{"formula": "LiCuNi3O8", "sg": "R-3m", "xc": "r2SCAN+U", "shear modulus [GPa]": 49, "tensile modulus [GPa]": 122}
{"formula": "Au1 Cs4 Cu3 Se2 Te14", "sg": "P1, triclinic", "xc": "r2SCAN+rVV10", "shear modulus [GPa]": 11, "tensile modulus [GPa]": 29}
{"formula": "Co1 Ga2 Mn3", "sg": "Cmmm, orthorhombic", "xc": "DFT (r2SCAN)", "shear modulus [GPa]": 42, "tensile modulus [GPa]": 113}
{"formula": "Bi2 Po1 Te2", "sg": "R-3m, rhombohedral", "xc": "r2SCAN+rVV10", "shear modulus [GPa]": 19, "tensile modulus [GPa]": 47}
{"formula": "CoPd7Ga4", "sg": "Pm", "xc": "DFT (r2SCAN)", "shear modulus [GPa]": 52, "tensile modulus [GPa]": 140}
{"formula": "Al6 Be2 O11", "sg": "P2_1, monoclinic", "xc": "DFT (r2SCAN)", "shear modulus [GPa]": 153, "tensile modulus [GPa]": 377}
{"formula": "Li1 O2 Ti1", "sg": "Pmc2_1, orthorhombic", "xc": "DFT (r2SCAN)", "shear modulus [GPa]": 85, "tensile modulus [GPa]": 210}
{"formula": "NiBe3O", "sg": "P-4m2", "xc": "DFT (r2SCAN)", "shear modulus [GPa]": 105, "tensile modulus [GPa]": 261}